{"compound": "Ir(111)-(2×2)-O (θ = 1/4, fcc sites)", "system": "Co atom (in C3CoNO4; bonded to N, 2 C and O, and to Ir of the surface) of reacted Co(CO)3(NO) (split into C2CoNO3 (on Ir) and CO (on Ir and O)), adsorbed at an areal density of 0.98/nm²", "method": "r2SCAN+rVV10", "remark": "other products may be lower", "cobalt–nitrogen bond length [Å]": 1.76, "shortest Co–C bond [Å]": 1.77, "max. Co-C bond distance [Å]": 1.98, "cobalt–oxygen bond length [Å]": 1.91, "Co–Ir(surf) bond length [Å]": 2.84, "height above the topmost non-hydrogen atom of the adsorbate-free surface [Å]": 1.2}